- Ta3V2 (I4/mmm): DFT (PBEsol) cell volume per atom 15.8 Å3/atom
- cubic NaLuRuH$_{6}$ (F$\bar{4}$3m, No. 216): PET-OMAD-S (machine-learned potential) cell volume per atom 9.0 Å3/atom
- orthorhombic La$_{2}$Ti$_{4}$Co$_{3}$Ir (Amm2, No. 38): DFT (PBEsol) cell volume per atom 17.7 Å3/atom
- orthorhombic MgZn$_{2}$SSe$_{2}$ (Cmc2$_{1}$, No. 36): PET-MAD-S 1.6 (machine-learned potential) cell volume per atom 22.8 Å3/atom
- cubic In$_{4}$AsN$_{3}$ (Pm$\bar{3}$m, No. 221): hybrid DFT (HSE06) cell volume per atom 15.2 Å3/atom
- CdHgZn2Se4 (Cm), +1% uniaxial strain along [100]: hybrid DFT (HSE06) cell volume per atom 26.2 Å3/atom
- tetragonal SrNiRuGe$_{2}$ (I$\bar{4}$m2, No. 119), -3% biaxial strain in the (001) plane: DFT (PBEsol) cell volume per atom 17.6 Å3/atom
- monoclinic WAs$_{2}$ (tungsten diarsenide) (C2/m, No. 12), -0.5% biaxial strain in the (001) plane: DFT (r2SCAN) cell volume per atom 16.9 Å3/atom